r2SCAN+rVV10 predicts that InCl3 (C2/m) (at 300 K) has a 50% thermal conductivity accumulation frequency at 100 nm grain size of 42 cm-1 and a 90% thermal conductivity accumulation frequency at 100 nm grain size of 118 cm-1.
r2SCAN+rVV10 gives BaP4Te2 (Pnma) (at 300 K) a 50% thermal conductivity accumulation frequency at 100 nm grain size of 85 cm-1 and a 90% thermal conductivity accumulation frequency at 100 nm grain size of 188 cm-1.
r²SCAN predicts that beta-La$_{2}$WO$_{6}$ (#19) (300 K) has a 50% thermal conductivity accumulation frequency at 100 nm grain size of 54 cm-1 and a 90% thermal conductivity accumulation frequency at 100 nm grain size of 340 cm-1.
r²SCAN predicts that LaAl(BO$_{3}$)$_{2}$ (#148) (300 K) has a 50% thermal conductivity accumulation frequency at 100 nm grain size of 97 cm-1 and a 90% thermal conductivity accumulation frequency at 100 nm grain size of 347 cm-1.
r²SCAN gives alpha-PrB$_{3}$O$_{6}$ (600 K) a 50% thermal conductivity accumulation frequency at 100 nm grain size of 129 cm-1 and a 90% thermal conductivity accumulation frequency at 100 nm grain size of 825 cm-1.
r²SCAN predicts that Gd$_{2}$HfO$_{5}$ (#62) (600 K) has a 50% thermal conductivity accumulation frequency at 100 nm grain size of 61 cm-1 and a 90% thermal conductivity accumulation frequency at 100 nm grain size of 186 cm-1.
r2SCAN+rVV10 gives PdSe$_{2}$ (#14) (300 K) a 50% thermal conductivity accumulation frequency at 100 nm grain size of 62 cm-1 and a 90% thermal conductivity accumulation frequency at 100 nm grain size of 180 cm-1.
r2SCAN+U gives MnNb$_{4}$O$_{12}$ (#1) (600 K) a 50% thermal conductivity accumulation frequency at 100 nm grain size of 68 cm-1 and a 90% thermal conductivity accumulation frequency at 100 nm grain size of 186 cm-1.
r²SCAN predicts that AgZn$_{3}$(CO$_{3}$)$_{4}$ (#5) (300 K) has a 50% thermal conductivity accumulation frequency at 100 nm grain size of 60 cm-1 and a 90% thermal conductivity accumulation frequency at 100 nm grain size of 182 cm-1.
r²SCAN predicts that HfRhBi (#216) (300 K) has a 50% thermal conductivity accumulation frequency at 100 nm grain size of 74 cm-1 and a 90% thermal conductivity accumulation frequency at 100 nm grain size of 130 cm-1.
r2SCAN+U gives LaMo3(BO3)4 (R32) (at 300 K) a 50% thermal conductivity accumulation frequency at 100 nm grain size of 89 cm-1 and a 90% thermal conductivity accumulation frequency at 100 nm grain size of 204 cm-1.
r²SCAN predicts that Ti$_{3}$O$_{3}$N$_{2}$ (#36) (600 K) has a 50% thermal conductivity accumulation frequency at 100 nm grain size of 98 cm-1 and a 90% thermal conductivity accumulation frequency at 100 nm grain size of 352 cm-1.
r²SCAN gives Ba$_{5}$Au$_{2}$O$_{8}$ (#139) (300 K) a 50% thermal conductivity accumulation frequency at 100 nm grain size of 66 cm-1 and a 90% thermal conductivity accumulation frequency at 100 nm grain size of 348 cm-1.
r2SCAN+U gives La$_{2}$NiCoO$_{6}$ (#148) (300 K) a 50% thermal conductivity accumulation frequency at 100 nm grain size of 95 cm-1 and a 90% thermal conductivity accumulation frequency at 100 nm grain size of 391 cm-1.
r2SCAN+U gives NaSrFeF6 (P212121) (at 300 K) a 50% thermal conductivity accumulation frequency at 100 nm grain size of 46 cm-1 and a 90% thermal conductivity accumulation frequency at 100 nm grain size of 221 cm-1.
r²SCAN predicts that α-Na$_{2}$PtO$_{3}$ (300 K) has a 50% thermal conductivity accumulation frequency at 100 nm grain size of 93 cm-1 and a 90% thermal conductivity accumulation frequency at 100 nm grain size of 197 cm-1.